Calculated properties

According to HSEsol, In substituting for Ga in AgZn2GaSe4 (space group Pm) (1 in 4) has a computed widest gap near the Fermi level of 0.500 eV and a computed gap between filled and empty levels of 0.500 eV.
According to HSE12s, the point defect Hf<sub>Zr</sub> in CrV<sub>3</sub>Zr<sub>2</sub> (space group R-3m) (1 in 8) has a density of states within about 0.4 eV of the Fermi level of 0.798 states/eV per atom.
According to r²SCAN, MgZrNi2Bi2 (space group I-42d) (remark: doubtful: the gap is so narrow that the bands may be inverted) has a hole mass (harmonic mean over directions) of 0.221 m_e.
According to PBEsol, the point defect H<sub>O</sub> in Bi<sub>3</sub>OSe<sub>3</sub> (space group P6<sub>3</sub>/m) (1 in 4) has a substitution energy of 3.2 eV.
According to HSE06, a (100) slab of Al<sub>2</sub>Mo<sub>2</sub>Ti (about 10 Å thick (on the ordered crystal's own axes), with Co for the outermost Al) (remark: doubtful) has a work function of 4.0 eV.
According to BEEF-vdW, the (110) surface of Ti5NbCo4 (space group P4/mmm) (8.3 Å film) has a density of states within about 0.2 eV of the Fermi level of 0.927 states/eV per atom, a spin polarisation near the Fermi level of 20.04 % and a largest spin moment on one atom of 0.796 μB.
According to PBEsol, the point defect Si<sub>Sn</sub> in NiAs-type PtSn (space group P6<sub>3</sub>/mmc) (1 in 24) has a density of states within about 0.4 eV of the Fermi level of 0.336 states/eV per atom.
According to PBEsol, ordered Rb<sub>0.5</sub>Li<sub>0.5</sub>Br (space group Immm) has a bulk modulus of 17 GPa.
At the PBEsol level, the point defect Cd<sub>Al</sub> (12-fold site) in Al<sub>3</sub>CoMn<sub>2</sub> (space group P4/mmm) (1 in 12) shows a lattice constant a of 2.775 Å, a lattice constant c of 9.763 Å, a mean distance from the doped site to its 12 nearest neighbours of 2.717 Å and a change in volume per atom of 2.378 %.
According to PBEsol, Fe2Co2Pd (space group I4/mmm) has a bulk modulus of 209 GPa.
At the HSE06 level, Si substituting for O in rutile SnO2 (space group P42/mnm) (1 in 16) shows a substitution energy of 6.6 eV.
According to r2SCAN+SOC, AsPt (space group P-3m1) has a density of states within about 0.4 eV of the Fermi level of 0.387 states/eV per atom.